DFT results

| Formula | Space group | Case | Method | Result |
|---|---|---|---|---|
| ZrV2O6H2 | P-3m1 | 2D slab, 2 ML | HSE03 | calculated E_g^dir 4.131 eV |
| In3PAsSb | P3m1 | (11-20)-oriented surface, slab thickness = 6.5 Å | GGA-PBEsol | EA 4.6 eV |
| Ge7Si | C2/m | Sb-on-Ge substitution (Sb_Ge) (site 3 of 5), with 7.14% antimony | GGA-PBE | calculated ε(lowest unoccupied) − ε(highest occupied) 0.000 eV |
| IrPtRh4Co6 | P1 | - | PET-OMat-S (machine-learned potential) | volume 13 Å³ per atom |